Calculated properties

formula	space group	system	method	remark	result	lab value
SrGaAl2Si	P-3m1	(11-20) face, 6.3 Å thick layer	PBE	-	electron work function 3.5 eV	-
Si3Ge2Sn	Imm2	(010) face, 6.0 Å film with H-terminated surfaces	PW91	doubtful: it includes the strain energy of another functional's geometry	excess energy per unit surface area vs. the bulk and free H2 molecules 0.222 J m-2	-
Ag3AsO4	P-43n	-	PBEsol	doubtful	DOS within ~0.4 eV of EF 0.110 states/eV per atom	-
PbSb2O6-type CaSb2O6	-	(11-20) face, 8.0 Å thick layer	r2SCAN	-	average nearest-neighbor distance 1.983 angstrom; distance between the top and bottom atomic planes of the slab 7.197 angstrom; smallest interatomic separation 1.850 angstrom	-
SrGaSiH	P3m1	-	r2SCAN	doubtful	average nearest-neighbor distance 2.101 angstrom; smallest interatomic separation 1.744 angstrom	-
W2MoS3Se3	Cm	sheet, 2 layers	HSE06@PBE	doubtful	electron affinity 3.3 eV	-
ordered Hf0.5Ti0.5O2	I-4m2	indium at the hafnium position (In_Hf), 1 out of 5	vdW-DF-cx	doubtful: it includes the strain energy of another functional's geometry	ΔE_sub 8.2 eV	-
ordered Si0.5Ge0.5	Imm2	(010) face, 7.9 Å film with H-terminated surfaces	PBEsol	-	electron affinity 3.5 eV	-
BaSrMnSnO6	P3m1	-	PBE	-	mean atomic volume 15 Å^3/atom	-
Ta3Ge5Si	C2	(001) surface, 13.5 Å film	PBEsol	-	DOS within ~0.2 eV of EF 0.543 states/eV per atom	-
ordered BeSe0.5S0.5	P-4m2	-	r2SCAN	-	total (electronic + ionic) dielectric constant 7	-
SnGeSi	C2/m	(100) face, 12.4 Å film with H-terminated surfaces	PBEsol	-	electron affinity 4.0 eV	-
β-GaSe	P63/mmc	sheet, 4 layers	HSE06@PBE	-	electron affinity 3.8 eV	GaSe (phase not stated): electron affinity = 3.35 eV
Ge3Si3N8	Pm	-	HSE06@PBE	-	calculated largest energy gap near the Fermi level 4.819 eV; calculated energy of the lowest unoccupied state relative to the highest occupied state 4.819 eV	-
Sc2Al	P6_3/mmc	gallium at the aluminum position (Ga_Al), 1 out of 12	PBE	-	ΔE_sub -0.4 eV	-
TiSiO4	I-4m2	neutral Ti interstitial, under -1.5% of biaxial strain in the (001) plane (on the ordered crystal's own axes), 24-atom cell	PBE	doubtful	max. atomic spin moment ms 1.261 μ_B	-